First-principles data

## Ag3Sn5P6 (I-43m), neutral Ag vacancy
r²SCAN results
ΔM_tot per vacancy: 0.00 μB

## TlBi4In6GaS18 (Pm), neutral sulfur-site vacancy
HSE06+D3 results
ΔM_tot per vacancy: 0.00 μB

## Na4AlSe3 (C2/m), neutral Se vacancy
r2SCAN+rVV10 results
ΔM_tot per vacancy: 0.00 μB

## La2IrSi3 (Fmmm), neutral lanthanum-site vacancy
r2SCAN+rVV10 results
ΔM_tot per vacancy: 0.00 μB

## vaterite-type LuBO3 (C2/c), neutral lutetium-site vacancy
r²SCAN results
ΔM_tot per vacancy: 1 μB

## Mg2PtCu3 (R-3m), neutral Mg vacancy
r²SCAN results
ΔM_tot per vacancy: 0.00 μB

## L10 AgSbTe2, neutral tellurium-site vacancy
r2SCAN+rVV10 results
ΔM_tot per vacancy: 0.00 μB

## Na2CuP (Cmcm), neutral copper-site vacancy
r²SCAN results
ΔM_tot per vacancy: 0.96 μB

## Ca2Cd15Al2Si6O32 (P-1), neutral Cd vacancy
r²SCAN results
ΔM_tot per vacancy: 1.96 μB

## TaO(AsO4) (P21/c), neutral oxygen-site vacancy
r²SCAN results
ΔM_tot per vacancy: 0.00 μB

## Li3NiFeSc3O8 (R-3m), neutral Ni vacancy
r2SCAN+U results
ΔM_tot per vacancy: 4 μB

## SrCaCo(PO4)2 (P-1), neutral O vacancy
r2SCAN+U results
ΔM_tot per vacancy: 0.00 μB